DFT results

orthorhombic Bi3 Hf4 Sb5 (space group Fmm2, no. 42) by DFT-HSE06 -> mixing energy relative to HfSb2 and HfBi2 in the P4/nmm structure 3.890 meV per atom
orthorhombic Fe5 Ni3 Pd1 Pt1 (space group Amm2, no. 38), (010) slab, 7.2 Å slab by DFT-PBEsol -> surface energy per unit area 2.59 J/m^2
trigonal Hf3 S5 Se5 Sn2 (space group P3m1, no. 156), Cr substitutional on Sn (site 2 of 2), 1 of 6 replaced by rVV10 -> calculated HOMO-LUMO gap 0.000 eV
PdAl (space group P213), Pt substituting for Pd, 1 in 16 by AM05 -> density of states within about 0.4 eV of the Fermi energy 0.272 states/eV per atom
Al5AsSb4 (space group I-4), neutral Al-on-Sb antisite, 40-atom cell, from the pure elements by PET-OMat-S (machine-learned potential) -> defect formation enthalpy ΔH_f 2.29 eV
tetragonal Ag1 Al2 Ti1 (space group I-4m2, no. 119), neutral vacancy on the Ti sublattice, pure-element reservoirs, 36-atom supercell by r2SCAN+D3(BJ)-ATM -> defect formation enthalpy ΔH_f 1.59 eV
arsenopyrite-type IrN2, As substitutional on N (site 1 of 2), 1 of 32 replaced by DFT-HSE06 -> calculated largest energy gap near the Fermi level 0.892 eV, calculated HOMO-LUMO gap 0.892 eV
tetragonal Cu1 Ga3 Gd1 (space group I4mm, no. 107), (100) slab, 8.2 Å slab by DFT-HSE06 -> density of states within about 0.2 eV of the Fermi energy 0.351 states/eV per atom, DOS spin polarization near E_F -15.70 %, maximum local spin moment 7.152 μ_B
orthorhombic Ni1 Pt2 Ta1 (space group Pmmn, no. 59), (100) slab, 11.0 Å slab by DFT-r2SCAN -> work function φ 4.99 eV
Ta2Pt9Ag (space group P4/mmm), neutral Pt vacancy (site 4 of 4), 24-atom cell, from the pure elements by MACE-MPA-0 (machine-learned potential) -> defect formation enthalpy ΔH_f 1.50 eV
orthorhombic Sb1 Sc5 Se4 (space group Immm, no. 71), (010) slab, 9.7 Å slab by DFT-r2SCAN -> work function φ 3.11 eV
tetragonal Bi2 Cu2 O2 S1 Se1 (space group P4mm, no. 99), two-dimensional crystal, 2 ML by r2SCAN+rVV10 -> cleavage energy 2.49 J/m^2
Ba3SrSnS5 (space group Cm) by DFT (LDA) -> mean atomic volume 28.5 Å³ per atom
cubic Au1 Ni1 Sb1 (space group F-43m, no. 216), neutral B at an interstitial site, cell size N_atoms = 24 by SCAN+rVV10 -> density of states within about 0.4 eV of the Fermi energy 0.464 states/eV per atom
tetragonal Ag1 Rh2 Si1 (space group P4/mmm, no. 123), Ge substitutional on Si, 1 of 8 replaced by optB86b-vdW -> density of states within about 0.4 eV of the Fermi energy 0.494 states/eV per atom
tetragonal Ga2 Ti5 Zn1 (space group I4/mmm, no. 139) by DFT-PBEsol (remark: without LO-TO splitting) -> highest-frequency Γ mode without LO–TO splitting 303 1/cm
Hf2ZnC (space group R-3m), (11-20) surface, 9.7 Å film by DFT (LDA) -> density of states within about 0.2 eV of the Fermi energy 0.677 states/eV per atom
hexagonal Ag15 Pt1 (space group P-6m2, no. 187), neutral vacancy on the Ag sublattice (site 1 of 5), 32-atom supercell, Ag-rich conditions by r2SCAN+SOC -> defect formation enthalpy ΔH_f 0.69 eV
rhombohedral Pb1 S1 Se1 Sn1 (space group R-3m, no. 166), (10-10) slab, 3.6 Å slab by rSCAN -> conduction band minimum below the vacuum level 3.86 eV
N1 O1 Sb1 Th2, slab cut parallel to the (100) plane, about 10 Å thick, with zirconium in place of the outermost thorium by DFT-PBEsol -> average nearest-neighbor distance 2.366 Å, vertical height h between the lowest and highest atoms 7.787 Å, separation between a replacement atom and the closest atom in the rest of the thin film 1.976 Å
rhombohedral Br6 Sn1 Zr1 (space group R-3, no. 148), (11-20) slab, 17.1 Å slab by DFT-r2SCAN -> surface energy per unit area 0.14 J/m^2
tetragonal Ge1 Sb1 Ta1 (space group P4/nmm, no. 129), (100) slab, 9.3 Å slab by DFT-r2SCAN -> average nearest-neighbor distance 2.713 Å, slab thickness d between the centres of the outermost atoms 7.550 Å, min. internuclear distance 2.564 Å
SrMoN3 (space group P1), Ta substituting for Mo (site 1 of 2), 1 in 6 by MN15 -> calculated largest energy gap near the Fermi level 3.107 eV, calculated HOMO-LUMO gap 3.107 eV, net spin magnetic moment per cell 1 μ_B, maximum local spin moment 0.281 μ_B
trigonal Nb1 S1 (space group P-3m1, no. 164), F substitutional on S, 1 of 18 replaced by r2SCAN+rVV10 -> energy of substitution -0.52 eV